First-principles data

## ordered Ba0.5Ca0.5Mg2P2 (space group #65)
GGA-PBEsol results
remark: doubtful
hole mass (harmonic mean over directions): 0.461 m_e

## KInF3 (space group R3)
WC results
hole mass (harmonic mean over directions): 2.190 m_e

## Mg3Sn2ZnO6 (space group P4mm), at 6 GPa
rev-vdW-DF2 results
hole mass (harmonic mean over directions): 1.143 m_e

## CaNiF6 (space group #148)
HSE12s results
remark: doubtful
hole mass (harmonic mean over directions): 6.864 m_e